Calculated properties

r²SCAN run on Mg2SiO4 [Fddd] finished: elastic constant (C11) = 199 GPa, elastic constant (C12) = 48.9 GPa, elastic constant (C13) = 115 GPa, elastic constant (C22) = 283 GPa, elastic constant (C23) = 44.3 GPa, elastic constant (C33) = 326 GPa
r²SCAN run on K2B4O7 [P-1] finished: elastic constant (C45) = 4.9 GPa, elastic constant (C46) = 4.3 GPa, elastic constant (C56) = 0.3 GPa
r²SCAN run on Sc4Zn3Ga [R-3m] finished: elastic constant (C11) = 171 GPa, elastic constant (C12) = 48.5 GPa, elastic constant (C13) = 31.5 GPa, elastic constant (C33) = 187 GPa, elastic constant (C44) = 44.8 GPa, elastic constant (C14) = -24.0 GPa
r2SCAN+rVV10 run on C24H20N2O10Pb2 [P-1] finished: elastic constant (C45) = -1.3 GPa, elastic constant (C46) = -1.4 GPa, elastic constant (C56) = 2.2 GPa